Task: estimate the r2SCAN+rVV10 result for Pb2GeTeSe2 (P3m1) (remark: the crystal is unstable).
Answer: energy to release solid Se 0.24 eV per Se atom